Calculations on a nearest-neighbor Si_B–C_B pair in cubic BN (q = 0, point group Cs) with DFT-r2SCAN yield an average distance between the defect C atom and 3 neighboring N atoms of 1.498 Å, an average distance between the defect Si atom and 3 neighboring N atoms of 1.694 Å and a net spin magnetic moment of 0 μB.